Sc4Pt4Sb3Te in P-43m, #215, spin-orbit: if heavy by Eliashberg theory (on r2SCAN's linear response, with PBEsol's spin-orbit correction) -> clean-limit coherence length (r2SCAN, with any SOC correction) 50 nm, superconducting gap variation across the Fermi surface (r2SCAN, SOC-corrected where applicable) 61 %, λep⟨(ħω)²⟩ 162 meV²
ScHf2N2 in Immm by Eliashberg theory (on r2SCAN's linear response, with PBEsol's spin-orbit correction) -> clean-limit coherence length (r2SCAN, with any SOC correction) 108 nm, λ⟨ω²⟩ (r2SCAN, with any SOC correction) 750 meV², r2SCAN logarithmically averaged phonon energy ħω_log, with the spin-orbit coupling correction if any 24.8 meV
Hf3Si in Pm-3n, #223, spin-orbit: if heavy by Eliashberg theory (on r2SCAN's linear response, with PBEsol's spin-orbit correction) -> clean-limit coherence length (r2SCAN, with any SOC correction) 24 nm, superconducting gap variation across the Fermi surface (r2SCAN, SOC-corrected where applicable) 38 %, λ⟨ω²⟩ (r2SCAN, with any SOC correction) 207 meV²
VWTc2 in Fm-3m, #225, spin-orbit: if heavy by Eliashberg theory (on r2SCAN's linear response, with PBEsol's spin-orbit correction) -> clean-limit coherence length (r2SCAN, with any SOC correction) 41 nm, superconducting gap variation across the Fermi surface (r2SCAN, SOC-corrected where applicable) 43 %, λ⟨ω²⟩ (r2SCAN, with any SOC correction) 414 meV²
Au2InSb in Pm, #6 by Eliashberg theory (on r2SCAN's linear response, with PBEsol's spin-orbit correction) -> clean-limit coherence length (r2SCAN, with any SOC correction) 264 nm, λ⟨ω²⟩ (r2SCAN, with any SOC correction) 62 meV², r2SCAN logarithmically averaged phonon energy ħω_log, with the spin-orbit coupling correction if any 7.2 meV
Hf3ON3 in I-43m, #217, spin-orbit: if heavy by Eliashberg theory (on r2SCAN's linear response, with PBEsol's spin-orbit correction) -> clean-limit coherence length (r2SCAN, with any SOC correction) 7 nm, superconducting gap variation across the Fermi surface (r2SCAN, SOC-corrected where applicable) 27 %, λ⟨ω²⟩ (r2SCAN, with any SOC correction) 1586 meV²
HfTi4N5 in I4/mmm, spin-orbit: if heavy by Eliashberg theory (on r2SCAN's linear response, with PBEsol's spin-orbit correction) -> clean-limit coherence length (r2SCAN, with any SOC correction) 33 nm, superconducting gap variation across the Fermi surface (r2SCAN, SOC-corrected where applicable) 40 %, λ⟨ω²⟩ (r2SCAN, with any SOC correction) 1223 meV²
SrIr2As2 in P4/nmm, #129, spin-orbit: if heavy by Eliashberg theory (on r2SCAN's linear response, with PBEsol's spin-orbit correction) -> clean-limit coherence length (r2SCAN, with any SOC correction) 1221 nm, λ⟨ω²⟩ (r2SCAN, with any SOC correction) 115 meV²
LuRuSi3 in I4mm, spin-orbit: if heavy by Eliashberg theory (on r2SCAN's linear response, with PBEsol's spin-orbit correction) -> clean-limit coherence length (r2SCAN, with any SOC correction) 110 nm, superconducting gap variation across the Fermi surface (r2SCAN, SOC-corrected where applicable) 47 %, λ⟨ω²⟩ (r2SCAN, with any SOC correction) 379 meV²
TiNb4W2Zn in P4mm, #99, spin-orbit: if heavy by Eliashberg theory (on r2SCAN's linear response, with PBEsol's spin-orbit correction) -> clean-limit coherence length (r2SCAN, with any SOC correction) 72 nm, superconducting gap variation across the Fermi surface (r2SCAN, SOC-corrected where applicable) 51 %, λ⟨ω²⟩ (r2SCAN, with any SOC correction) 241 meV²
LuZrHgIn5 in P4/mmm, #123, spin-orbit: if heavy by Eliashberg theory (on r2SCAN's linear response, with PBEsol's spin-orbit correction) -> clean-limit coherence length (r2SCAN, with any SOC correction) 683 nm, λep⟨(ħω)²⟩ 75 meV²
TaWB2 in I41md, spin-orbit: if heavy by Eliashberg theory (on r2SCAN's linear response, with PBEsol's spin-orbit correction) -> clean-limit coherence length (r2SCAN, with any SOC correction) 407 nm, λ⟨ω²⟩ (r2SCAN, with any SOC correction) 749 meV²